Relaxed structures from a DFT study of C substituting for N at the (11-21) twin boundary in WC-type TaN

They can include metastable forms and reference structures, such as a clean host or a free molecule. Learned potentials proposed many of the starting structures, and made any amorphous part.

A periodic cell (CN63Ta64), relaxed in r2SCAN:
128
Lattice="11.746 0 0 -5.873 10.1724 0 0 0 11.539" pbc="T T T"
Ta 0 0.001 0.006
Ta 2.934 0.001 0.006
Ta 5.873 0.001 0.001
Ta 8.807 0.001 0.001
Ta 1.467 2.542 0.006
Ta 4.404 2.543 0.001
Ta 7.34 2.544 0
Ta 10.276 2.544 0.001
Ta -0.002 5.087 0.001
Ta 2.936 5.087 0.001
Ta 5.872 5.086 0
Ta 8.807 5.086 0
Ta -1.469 7.628 0.001
Ta 1.467 7.63 0
Ta 4.403 7.628 0.001
Ta 7.34 7.629 0.001
C 1.467 0.848 1.443
N 4.416 0.847 1.443
N 10.264 0.847 1.443
N 7.34 0.85 1.443
N -0.007 3.402 1.443
N 2.941 3.402 1.443
N 5.874 3.392 1.443
N 8.806 3.392 1.443
N -1.471 5.933 1.443
N 1.467 5.935 1.443
N 4.405 5.933 1.443
N 7.34 5.932 1.443
N -2.931 8.467 1.443
N -0.001 8.477 1.443
N 2.934 8.477 1.443
N 5.865 8.467 1.443
Ta 0 0.001 2.88
Ta 2.933 0.001 2.88
Ta 5.873 0.001 2.885
Ta 8.807 0.001 2.885
Ta 1.467 2.542 2.88
Ta 4.404 2.544 2.885
Ta 7.34 2.544 2.885
Ta 10.276 2.544 2.885
Ta -0.002 5.087 2.885
Ta 2.936 5.087 2.885
Ta 5.872 5.086 2.885
Ta 8.807 5.086 2.886
Ta -1.469 7.628 2.885
Ta 1.467 7.63 2.886
Ta 4.403 7.628 2.885
Ta 7.34 7.629 2.885
N 1.467 0.848 4.338
N 7.34 0.849 4.33
N 4.407 0.852 4.334
N 10.273 0.852 4.334
N -0.007 3.392 4.334
N 2.941 3.392 4.334
N 5.873 3.392 4.329
N 8.806 3.392 4.329
N -1.471 5.934 4.33
N 1.467 5.934 4.329
N 4.404 5.934 4.33
N 7.34 5.932 4.329
N -2.94 8.472 4.334
N -0.001 8.477 4.329
N 2.935 8.477 4.329
N 5.873 8.472 4.334
Ta -0.001 0 5.77
Ta 2.935 0 5.77
Ta 5.871 0.001 5.77
Ta 8.808 0.001 5.77
Ta 1.467 2.543 5.77
Ta 4.404 2.544 5.77
Ta 7.34 2.544 5.77
Ta 10.276 2.544 5.77
Ta -0.002 5.086 5.77
Ta 2.936 5.086 5.77
Ta 5.872 5.086 5.77
Ta 8.808 5.086 5.77
Ta -1.47 7.629 5.77
Ta 1.467 7.63 5.77
Ta 4.404 7.629 5.77
Ta 7.34 7.629 5.77
N 1.467 0.848 7.213
N 4.404 0.848 7.213
N 7.34 0.848 7.213
N 10.276 0.848 7.213
N -0.002 3.392 7.213
N 2.936 3.392 7.213
N 5.872 3.392 7.213
N 8.807 3.392 7.213
N -1.47 5.934 7.213
N 1.467 5.934 7.213
N 4.404 5.934 7.213
N 7.34 5.933 7.213
N -2.938 8.477 7.213
N -0.001 8.477 7.213
N 2.935 8.477 7.213
N 5.872 8.477 7.213
Ta -0.001 0 8.655
Ta 2.935 0 8.655
Ta 5.871 0.001 8.655
Ta 8.808 0.001 8.655
Ta 1.467 2.543 8.655
Ta 4.404 2.544 8.655
Ta 7.34 2.544 8.655
Ta 10.276 2.544 8.655
Ta -0.002 5.086 8.655
Ta 2.936 5.086 8.655
Ta 5.872 5.086 8.655
Ta 8.808 5.086 8.655
Ta -1.47 7.629 8.655
Ta 1.467 7.63 8.655
Ta 4.404 7.629 8.655
Ta 7.34 7.629 8.655
N 1.467 0.848 10.087
N 7.34 0.849 10.095
N 4.407 0.852 10.091
N 10.273 0.852 10.091
N -0.007 3.392 10.091
N 2.941 3.392 10.091
N 5.873 3.392 10.096
N 8.807 3.392 10.096
N -1.471 5.934 10.095
N 1.467 5.934 10.096
N 4.404 5.934 10.095
N 7.34 5.932 10.096
N -2.94 8.472 10.091
N -0.001 8.477 10.096
N 2.935 8.477 10.096
N 5.874 8.472 10.091

A periodic cell (CN87Ta88), relaxed in r2SCAN with the first 20 atoms held:
176
Lattice="5.0862 6.4738 0 -5.0862 6.4738 0 0 0 29.3503" pbc="T T T"
N 0 4.417 0
N -2.543 7.654 0
N 2.543 7.654 0
N 0 10.891 0
Ta 1.462 3.144 0.832
Ta -1.081 6.381 0.832
Ta 4.005 6.381 0.832
Ta 1.462 9.618 0.832
N -0.186 1.803 1.523
N -2.729 5.04 1.523
N 2.358 5.04 1.523
N -0.186 8.277 1.523
N 0.186 1.803 27.828
N -2.358 5.04 27.828
N 2.729 5.04 27.828
N 0.186 8.277 27.828
Ta -1.462 3.144 28.518
Ta -4.005 6.381 28.518
Ta 1.081 6.381 28.518
Ta -1.462 9.618 28.518
Ta -1.03 3.8 2.078
Ta -3.574 7.037 2.078
Ta 1.513 7.037 2.078
Ta -1.03 10.273 2.079
N -0.185 5.756 2.745
N -2.728 8.993 2.745
N 2.358 8.993 2.746
N -0.185 12.23 2.745
Ta 1.522 4.479 3.412
Ta -1.021 7.716 3.412
Ta 4.065 7.716 3.412
Ta 1.522 10.953 3.412
N -0.18 3.185 4.067
N -2.723 6.422 4.066
N 2.363 6.422 4.067
N -0.18 9.659 4.067
Ta -1.023 5.138 4.718
Ta -3.566 8.375 4.718
Ta 1.52 8.375 4.719
Ta -1.023 11.612 4.718
N -0.176 0.613 5.371
N -2.719 3.85 5.371
N 2.367 3.85 5.371
N -0.176 7.087 5.371
Ta -1.023 2.568 6.029
Ta -3.566 5.804 6.028
Ta 1.52 5.805 6.028
Ta -1.023 9.042 6.028
N -0.176 4.52 6.679
N -2.719 7.756 6.678
N 2.367 7.757 6.68
N -0.176 10.993 6.678
Ta 1.52 3.233 7.337
Ta -1.024 6.47 7.336
Ta 4.063 6.47 7.336
Ta 1.52 9.707 7.337
N -0.173 1.95 7.986
N -2.72 5.184 7.989
N 2.366 5.184 7.989
N -0.177 8.421 7.989
Ta -1.025 3.899 8.646
Ta -3.568 7.136 8.646
Ta 1.518 7.136 8.645
Ta -1.025 10.373 8.646
N -0.178 5.854 9.296
N -2.72 9.093 9.293
N 2.361 9.097 9.297
N -0.179 12.324 9.29
Ta -1.023 1.325 9.961
Ta -3.569 4.567 9.957
Ta 1.518 4.566 9.956
Ta -1.024 7.802 9.954
N -0.182 3.291 10.601
N -2.715 6.518 10.601
N 2.351 6.518 10.601
N -0.18 9.751 10.604
Ta 1.52 1.984 11.269
Ta -1.021 5.227 11.261
Ta 4.066 5.232 11.269
Ta 1.521 8.465 11.261
C -0.189 0.717 11.937
N -2.734 3.949 11.92
N 2.354 3.954 11.934
N -0.186 7.189 11.925
Ta -1.031 2.671 12.599
Ta -3.579 5.912 12.601
Ta 1.517 5.91 12.596
Ta -1.025 9.145 12.597
N -0.18 4.677 13.154
N -2.714 7.907 13.159
N 2.343 7.914 13.162
N -0.184 11.123 13.167
Ta 1.467 3.328 13.843
Ta -1.078 6.561 13.842
Ta 4.007 6.577 13.845
Ta 1.461 9.795 13.842
N 0.01 2.072 14.701
N -2.532 5.299 14.696
N 2.527 5.289 14.676
N 0.001 8.535 14.686
Ta -1.463 3.341 15.512
Ta -4.001 6.577 15.509
Ta 1.08 6.571 15.508
Ta -1.461 9.816 15.506
N 0.182 4.681 16.206
N -2.358 7.92 16.203
N 2.728 7.914 16.2
N 0.185 11.156 16.203
Ta 1.027 2.683 16.758
Ta -1.517 5.92 16.758
Ta 3.572 5.918 16.759
Ta 1.027 9.155 16.757
N 0.181 0.726 17.428
N -2.362 3.962 17.428
N 2.725 3.963 17.426
N 0.182 7.2 17.427
Ta -1.526 2.001 18.09
Ta -4.069 5.238 18.091
Ta 1.017 5.238 18.091
Ta -1.525 8.476 18.09
N 0.177 3.294 18.749
N -2.366 6.532 18.749
N 2.72 6.531 18.749
N 0.177 9.768 18.749
Ta 1.02 1.34 19.397
Ta -1.523 4.577 19.397
Ta 3.563 4.577 19.397
Ta 1.02 7.814 19.397
N 0.173 5.865 20.054
N -2.37 9.102 20.054
N 2.716 9.102 20.054
N 0.173 12.339 20.054
Ta 1.021 3.909 20.707
Ta -1.523 7.146 20.707
Ta 3.564 7.146 20.707
Ta 1.021 10.383 20.707
N 0.173 1.956 21.361
N -2.37 5.193 21.361
N 2.716 5.193 21.361
N 0.173 8.43 21.361
Ta -1.523 3.242 22.015
Ta -4.066 6.479 22.015
Ta 1.02 6.479 22.015
Ta -1.523 9.716 22.015
N 0.173 4.528 22.671
N -2.37 7.765 22.671
N 2.716 7.765 22.671
N 0.173 11.002 22.671
Ta 1.021 2.574 23.323
Ta -1.522 5.811 23.323
Ta 3.564 5.811 23.323
Ta 1.021 9.048 23.323
N 0.174 0.619 23.978
N -2.369 3.856 23.978
N 2.717 3.856 23.978
N 0.174 7.093 23.978
Ta 1.021 5.144 24.633
Ta -1.522 8.38 24.633
Ta 3.564 8.38 24.633
Ta 1.021 11.617 24.633
N 0.178 3.189 25.283
N -2.365 6.426 25.283
N 2.721 6.426 25.283
N 0.178 9.663 25.283
Ta -1.523 4.482 25.939
Ta -4.066 7.719 25.939
Ta 1.02 7.719 25.939
Ta -1.523 10.956 25.939
N 0.184 5.759 26.604
N -2.359 8.995 26.604
N 2.727 8.995 26.604
N 0.184 12.232 26.604
Ta 1.03 3.801 27.273
Ta -1.513 7.038 27.273
Ta 3.573 7.038 27.273
Ta 1.03 10.275 27.273

A periodic cell (CN87Ta88), relaxed in r2SCAN with the first 20 atoms held:
176
Lattice="5.0862 6.4738 0 -5.0862 6.4738 0 0 0 29.3503" pbc="T T T"
N 0 4.417 0
N -2.543 7.654 0
N 2.543 7.654 0
N 0 10.891 0
Ta 1.462 3.144 0.832
Ta -1.081 6.381 0.832
Ta 4.005 6.381 0.832
Ta 1.462 9.618 0.832
N -0.186 1.803 1.523
N -2.729 5.04 1.523
N 2.358 5.04 1.523
N -0.186 8.277 1.523
N 0.186 1.803 27.828
N -2.358 5.04 27.828
N 2.729 5.04 27.828
N 0.186 8.277 27.828
Ta -1.462 3.144 28.518
Ta -4.005 6.381 28.518
Ta 1.081 6.381 28.518
Ta -1.462 9.618 28.518
Ta -1.03 3.8 2.077
Ta -3.573 7.037 2.077
Ta 1.514 7.037 2.077
Ta -1.029 10.274 2.078
N -0.183 5.757 2.745
N -2.726 8.994 2.745
N 2.36 8.994 2.745
N -0.183 12.231 2.745
Ta 1.524 4.48 3.411
Ta -1.019 7.717 3.411
Ta 4.067 7.717 3.411
Ta 1.524 10.954 3.411
N -0.177 3.187 4.066
N -2.72 6.424 4.066
N 2.366 6.424 4.066
N -0.177 9.661 4.066
Ta -1.019 5.141 4.717
Ta -3.562 8.377 4.717
Ta 1.524 8.377 4.717
Ta -1.019 11.614 4.717
N -0.172 0.616 5.371
N -2.715 3.852 5.371
N 2.371 3.852 5.37
N -0.172 7.089 5.37
Ta -1.018 2.571 6.026
Ta -3.562 5.808 6.026
Ta 1.525 5.808 6.026
Ta -1.018 9.044 6.026
N -0.171 4.524 6.678
N -2.713 7.76 6.678
N 2.373 7.761 6.678
N -0.17 10.997 6.678
Ta 1.526 3.237 7.334
Ta -1.017 6.474 7.334
Ta 4.069 6.474 7.335
Ta 1.526 9.711 7.334
N -0.169 1.951 7.987
N -2.713 5.188 7.987
N 2.374 5.188 7.987
N -0.169 8.425 7.987
Ta -1.016 3.903 8.643
Ta -3.56 7.14 8.642
Ta 1.527 7.141 8.643
Ta -1.016 10.377 8.642
N -0.169 5.859 9.294
N -2.711 9.095 9.293
N 2.374 9.096 9.295
N -0.169 12.333 9.293
Ta -1.015 1.334 9.954
Ta -3.559 4.571 9.953
Ta 1.528 4.57 9.951
Ta -1.016 7.807 9.951
N -0.17 3.289 10.6
N -2.716 6.524 10.598
N 2.369 6.525 10.6
N -0.173 9.761 10.599
Ta 1.532 1.994 11.258
Ta -1.012 5.23 11.258
Ta 4.073 5.231 11.258
Ta 1.531 8.469 11.258
N -0.179 0.715 11.917
N -2.722 3.96 11.925
N 2.368 3.957 11.911
N -0.177 7.194 11.919
Ta -1.015 2.669 12.611
Ta -3.566 5.913 12.592
Ta 1.52 5.915 12.589
Ta -1.02 9.15 12.592
N -0.173 4.683 13.14
N -2.707 7.905 13.133
N 2.357 7.908 13.143
N -0.179 11.146 13.149
Ta 1.464 3.331 13.84
Ta -1.077 6.567 13.837
Ta 4.007 6.574 13.844
Ta 1.467 9.804 13.838
C 0 2.024 14.675
N -2.541 5.306 14.659
N 2.541 5.306 14.692
N 0 8.536 14.675
Ta -1.464 3.331 15.51
Ta -4.007 6.575 15.506
Ta 1.077 6.568 15.513
Ta -1.467 9.804 15.513
N 0.173 4.683 16.21
N -2.357 7.908 16.208
N 2.707 7.905 16.218
N 0.179 11.146 16.201
Ta 1.015 2.669 16.74
Ta -1.52 5.915 16.762
Ta 3.566 5.914 16.759
Ta 1.02 9.151 16.758
N 0.179 0.716 17.434
N -2.368 3.958 17.44
N 2.722 3.961 17.426
N 0.177 7.195 17.431
Ta -1.532 1.995 18.092
Ta -4.073 5.232 18.092
Ta 1.012 5.23 18.092
Ta -1.531 8.47 18.092
N 0.17 3.289 18.751
N -2.369 6.525 18.751
N 2.716 6.524 18.752
N 0.173 9.762 18.752
Ta 1.015 1.334 19.397
Ta -1.528 4.57 19.4
Ta 3.559 4.571 19.398
Ta 1.016 7.807 19.399
N 0.169 5.86 20.056
N -2.374 9.097 20.055
N 2.711 9.096 20.058
N 0.169 12.333 20.057
Ta 1.016 3.903 20.707
Ta -1.527 7.141 20.708
Ta 3.56 7.141 20.708
Ta 1.016 10.378 20.709
N 0.169 1.951 21.363
N -2.374 5.188 21.364
N 2.713 5.188 21.363
N 0.169 8.425 21.364
Ta -1.526 3.237 22.017
Ta -4.069 6.474 22.016
Ta 1.017 6.474 22.016
Ta -1.526 9.711 22.016
N 0.171 4.524 22.672
N -2.373 7.761 22.672
N 2.713 7.761 22.673
N 0.17 10.998 22.673
Ta 1.018 2.571 23.324
Ta -1.525 5.808 23.324
Ta 3.561 5.808 23.324
Ta 1.018 9.045 23.325
N 0.172 0.616 23.98
N -2.372 3.853 23.98
N 2.715 3.853 23.98
N 0.172 7.09 23.98
Ta 1.019 5.141 24.634
Ta -1.524 8.378 24.634
Ta 3.562 8.378 24.634
Ta 1.019 11.615 24.634
N 0.177 3.187 25.284
N -2.366 6.424 25.284
N 2.72 6.424 25.284
N 0.177 9.661 25.284
Ta -1.524 4.481 25.94
Ta -4.067 7.718 25.939
Ta 1.019 7.717 25.939
Ta -1.524 10.954 25.939
N 0.183 5.757 26.605
N -2.36 8.994 26.605
N 2.726 8.994 26.605
N 0.183 12.231 26.605
Ta 1.029 3.8 27.273
Ta -1.514 7.037 27.273
Ta 3.573 7.037 27.273
Ta 1.029 10.274 27.273

A periodic cell (CN87Ta88), relaxed in r2SCAN with the first 20 atoms held:
176
Lattice="5.0862 6.4738 0 -5.0862 6.4738 0 0 0 29.3503" pbc="T T T"
N 0 4.417 0
N -2.543 7.654 0
N 2.543 7.654 0
N 0 10.891 0
Ta 1.462 3.144 0.832
Ta -1.081 6.381 0.832
Ta 4.005 6.381 0.832
Ta 1.462 9.618 0.832
N -0.186 1.803 1.523
N -2.729 5.04 1.523
N 2.358 5.04 1.523
N -0.186 8.277 1.523
N 0.186 1.803 27.828
N -2.358 5.04 27.828
N 2.729 5.04 27.828
N 0.186 8.277 27.828
Ta -1.462 3.144 28.518
Ta -4.005 6.381 28.518
Ta 1.081 6.381 28.518
Ta -1.462 9.618 28.518
Ta -1.031 3.799 2.079
Ta -3.574 7.036 2.079
Ta 1.512 7.036 2.079
Ta -1.031 10.273 2.079
N -0.186 5.755 2.746
N -2.729 8.992 2.746
N 2.357 8.992 2.747
N -0.186 12.229 2.747
Ta 1.521 4.477 3.412
Ta -1.022 7.714 3.412
Ta 4.064 7.714 3.412
Ta 1.521 10.951 3.412
N -0.181 3.183 4.068
N -2.724 6.42 4.068
N 2.362 6.42 4.068
N -0.181 9.657 4.068
Ta -1.024 5.136 4.719
Ta -3.567 8.373 4.719
Ta 1.519 8.373 4.719
Ta -1.024 11.61 4.719
N -0.177 0.61 5.373
N -2.721 3.847 5.373
N 2.365 3.847 5.373
N -0.178 7.084 5.373
Ta -1.025 2.564 6.029
Ta -3.568 5.801 6.029
Ta 1.518 5.801 6.029
Ta -1.026 9.038 6.029
N -0.178 4.516 6.681
N -2.721 7.753 6.681
N 2.365 7.753 6.681
N -0.178 10.99 6.681
Ta 1.517 3.229 7.338
Ta -1.025 6.466 7.339
Ta 4.06 6.466 7.337
Ta 1.517 9.703 7.338
N -0.179 1.942 7.99
N -2.722 5.179 7.991
N 2.364 5.178 7.991
N -0.179 8.416 7.991
Ta -1.027 3.894 8.648
Ta -3.57 7.131 8.646
Ta 1.516 7.13 8.647
Ta -1.028 10.367 8.646
N -0.177 5.85 9.298
N -2.723 9.086 9.298
N 2.362 9.086 9.298
N -0.181 12.322 9.298
Ta -1.029 1.321 9.953
Ta -3.571 4.559 9.956
Ta 1.513 4.561 9.961
Ta -1.027 7.795 9.957
N -0.189 3.272 10.601
N -2.731 6.517 10.603
N 2.357 6.512 10.602
N -0.187 9.75 10.603
Ta 1.518 1.984 11.261
Ta -1.027 5.213 11.28
Ta 4.061 5.22 11.264
Ta 1.515 8.454 11.264
N -0.187 0.703 11.926
N -2.742 3.941 11.92
N 2.362 3.942 11.926
N -0.19 7.187 11.929
Ta -1.036 2.661 12.587
Ta -3.575 5.905 12.594
Ta 1.506 5.891 12.608
Ta -1.032 9.139 12.595
N -2.735 7.894 13.135
C -0.214 4.632 13.236
N 2.348 7.903 13.158
N -0.187 11.138 13.154
Ta 4.002 6.56 13.846
Ta 1.46 9.798 13.841
Ta 1.463 3.311 13.854
Ta -1.091 6.57 13.851
N 0.028 2.036 14.699
N -2.569 5.31 14.682
N 2.557 5.291 14.691
N 0.01 8.541 14.69
Ta -1.425 3.39 15.456
Ta -4.012 6.581 15.508
Ta 1.083 6.559 15.505
Ta -1.455 9.813 15.511
N 0.2 4.701 16.232
N -2.354 7.923 16.2
N 2.733 7.915 16.182
N 0.187 11.157 16.202
Ta 1.044 9.159 16.746
Ta 1.033 2.688 16.761
Ta -1.51 5.928 16.763
Ta 3.572 5.922 16.756
N 0.185 0.732 17.427
N -2.351 3.967 17.41
N 2.731 3.968 17.432
N 0.189 7.207 17.427
Ta -1.522 2.011 18.072
Ta -4.063 5.242 18.087
Ta 1.025 5.246 18.1
Ta -1.519 8.482 18.09
N 0.181 3.3 18.748
N -2.361 6.537 18.748
N 2.728 6.539 18.746
N 0.185 9.773 18.745
Ta 1.024 1.346 19.394
Ta -1.519 4.581 19.393
Ta 3.57 4.581 19.396
Ta 1.027 7.821 19.393
N 2.722 9.107 20.048
N 0.178 5.871 20.055
N -2.365 9.106 20.053
N 0.179 12.344 20.051
Ta 1.025 3.913 20.707
Ta -1.518 7.151 20.705
Ta 3.568 7.152 20.702
Ta 1.026 10.387 20.704
N 0.177 1.96 21.359
N -2.366 5.197 21.359
N 2.721 5.198 21.36
N 0.178 8.434 21.36
Ta -1.519 3.245 22.012
Ta -4.062 6.482 22.013
Ta 1.025 6.483 22.013
Ta -1.518 9.719 22.014
N 0.177 4.531 22.67
N -2.366 7.768 22.669
N 2.72 7.768 22.669
N 0.177 11.005 22.669
Ta 1.024 2.577 23.322
Ta -1.519 5.814 23.322
Ta 3.567 5.815 23.322
Ta 1.024 9.052 23.322
N 0.177 0.622 23.977
N -2.366 3.858 23.977
N 2.72 3.859 23.977
N 0.177 7.095 23.977
Ta 1.024 5.146 24.632
Ta -1.519 8.383 24.632
Ta 3.567 8.383 24.631
Ta 1.024 11.62 24.632
N 0.18 3.191 25.282
N -2.363 6.428 25.282
N 2.723 6.428 25.282
N 0.18 9.665 25.282
Ta -1.521 4.484 25.938
Ta -4.064 7.721 25.938
Ta 1.022 7.721 25.938
Ta -1.521 10.958 25.938
N 0.185 5.76 26.604
N -2.358 8.997 26.604
N 2.728 8.997 26.604
N 0.185 12.233 26.604
Ta 1.031 3.802 27.272
Ta -1.512 7.039 27.272
Ta 3.574 7.039 27.272
Ta 1.031 10.276 27.272

A slab (CN87Ta88, net moment 1.2 μB), relaxed in r2SCAN with the first 20 atoms held:
176
Lattice="5.0862 6.4738 0 -5.0862 6.4738 0 0 0 41.15" pbc="T T F"
N 0.192 1.809 18.744
N -2.351 5.046 18.744
N 2.735 5.046 18.744
N 0.192 8.283 18.744
Ta -1.455 3.15 19.436
Ta -3.998 6.387 19.436
Ta 1.088 6.387 19.436
Ta -1.455 9.624 19.436
N 0.006 4.425 20.268
N -2.537 7.662 20.268
N 2.549 7.662 20.268
N 0.006 10.899 20.268
Ta 1.469 3.154 21.1
Ta -1.074 6.39 21.1
Ta 4.012 6.39 21.1
Ta 1.469 9.627 21.1
N -0.179 1.813 21.79
N -2.722 5.05 21.79
N 2.364 5.05 21.79
N -0.179 8.287 21.79
Ta -1.456 3.27 6.499
Ta -3.986 6.498 6.505
Ta 1.111 6.494 6.5
Ta -1.454 9.737 6.503
N 0.146 4.701 7.067
N -2.418 7.938 7.086
N 2.67 7.914 7.075
N 0.106 11.176 7.076
Ta 1.021 2.702 7.668
Ta -1.516 5.941 7.657
Ta 3.559 5.938 7.672
Ta 1.023 9.177 7.658
N 0.216 0.742 8.313
C -2.332 3.984 8.291
N 2.754 3.978 8.321
N 0.218 7.208 8.322
Ta -1.521 2.01 9.001
Ta -4.064 5.24 9.001
Ta 1.018 5.243 9.007
Ta -1.522 8.48 9.008
N 0.198 3.285 9.666
N -2.352 6.534 9.666
N 2.731 6.52 9.665
N 0.182 9.761 9.665
Ta 1.032 1.337 10.316
Ta -1.516 4.572 10.307
Ta 3.572 4.574 10.316
Ta 1.032 7.813 10.313
N 0.188 5.867 10.965
N -2.358 9.1 10.967
N 2.728 9.096 10.972
N 0.185 12.338 10.969
Ta 1.029 3.907 11.62
Ta -1.513 7.143 11.62
Ta 3.572 7.144 11.621
Ta 1.03 10.381 11.619
N 0.181 1.955 12.277
N -2.366 5.194 12.279
N 2.724 5.192 12.277
N 0.181 8.429 12.276
Ta -1.513 3.242 12.93
Ta -4.056 6.478 12.93
Ta 1.03 6.479 12.93
Ta -1.512 9.715 12.931
N 0.183 4.528 13.585
N -2.36 7.765 13.585
N 2.725 7.765 13.586
N 0.182 11.001 13.586
Ta 1.03 2.576 14.239
Ta -1.513 5.812 14.239
Ta 3.573 5.813 14.24
Ta 1.03 9.049 14.239
N 0.183 0.621 14.894
N -2.361 3.858 14.894
N 2.726 3.858 14.894
N 0.183 7.094 14.893
Ta 1.029 5.146 15.548
Ta -1.514 8.383 15.549
Ta 3.573 8.383 15.548
Ta 1.029 11.62 15.549
N 0.186 3.193 16.198
N -2.357 6.429 16.198
N 2.729 6.429 16.199
N 0.186 9.666 16.199
Ta -1.515 4.486 16.855
Ta -4.058 7.723 16.855
Ta 1.028 7.723 16.855
Ta -1.515 10.96 16.855
N 0.192 5.763 17.521
N -2.351 9 17.521
N 2.735 9 17.521
N 0.192 12.237 17.521
Ta 1.038 3.806 18.189
Ta -1.505 7.043 18.189
Ta 3.581 7.043 18.189
Ta 1.038 10.28 18.189
Ta -1.024 3.81 22.346
Ta -3.568 7.047 22.346
Ta 1.519 7.047 22.346
Ta -1.024 10.284 22.346
N -0.179 5.767 23.015
N -2.722 9.004 23.015
N 2.365 9.004 23.015
N -0.179 12.241 23.015
Ta 1.528 4.49 23.68
Ta -1.015 7.727 23.68
Ta 4.071 7.727 23.68
Ta 1.528 10.964 23.68
N -0.173 3.196 24.337
N -2.716 6.433 24.337
N 2.37 6.433 24.337
N -0.173 9.67 24.337
Ta -1.016 5.15 24.987
Ta -3.559 8.387 24.987
Ta 1.527 8.387 24.987
Ta -1.016 11.624 24.987
N -0.169 0.624 25.641
N -2.712 3.861 25.641
N 2.374 3.861 25.641
N -0.169 7.098 25.641
Ta -1.016 2.579 26.296
Ta -3.56 5.816 26.296
Ta 1.527 5.816 26.296
Ta -1.016 9.053 26.296
N -0.169 4.532 26.95
N -2.712 7.769 26.95
N 2.374 7.769 26.95
N -0.169 11.006 26.95
Ta 1.527 3.246 27.605
Ta -1.016 6.482 27.605
Ta 4.07 6.482 27.605
Ta 1.527 9.72 27.605
N -0.167 1.959 28.259
N -2.711 5.196 28.259
N 2.376 5.196 28.259
N -0.167 8.432 28.259
Ta -1.014 3.911 28.914
Ta -3.557 7.147 28.914
Ta 1.529 7.147 28.914
Ta -1.014 10.384 28.914
N -0.167 5.863 29.567
N -2.71 9.1 29.567
N 2.377 9.1 29.567
N -0.167 12.337 29.567
Ta -1.02 1.338 30.22
Ta -3.563 4.575 30.22
Ta 1.524 4.575 30.22
Ta -1.02 7.812 30.22
N -0.174 3.297 30.871
N -2.717 6.534 30.871
N 2.369 6.534 30.871
N -0.174 9.771 30.871
Ta 1.529 2.013 31.536
Ta -1.014 5.25 31.535
Ta 4.072 5.25 31.536
Ta 1.529 8.487 31.535
N -0.18 0.725 32.187
N -2.723 3.962 32.187
N 2.363 3.962 32.187
N -0.18 7.199 32.187
Ta -1.004 2.658 32.864
Ta -3.547 5.894 32.864
Ta 1.539 5.894 32.863
Ta -1.004 9.131 32.864
N -0.121 4.687 33.43
N -2.665 7.924 33.43
N 2.421 7.924 33.43
N -0.122 11.161 33.43
Ta 1.362 3.209 34.162
Ta -1.181 6.446 34.163
Ta 3.905 6.446 34.162
Ta 1.362 9.682 34.163
N -0.159 2.067 34.648
N -2.701 5.303 34.648
N 2.384 5.304 34.649
N -0.159 8.54 34.648
